We ran HSE06 on ScCoH<sub>3</sub>(100) (Cmcm) (film 3.4 angstroms in thickness) and found that its calculated band gap is 0.65 eV.
When Mg<sub>4</sub>Pd<sub>5</sub>Au(101) (P4/mmm) (film 12.6 angstroms in thickness) is calculated with HISS, the calculated band gap is 0.00 eV.
When melilite-type Ba<sub>2</sub>MgGe<sub>2</sub>O<sub>7</sub> is calculated with HSE06, the calculated band gap is 5.51 eV.
When the (110) surface of Ca3Zn2Ga (P4/mmm) (10.2 Å film) is calculated with LDA, the calculated band gap is 0.00 eV.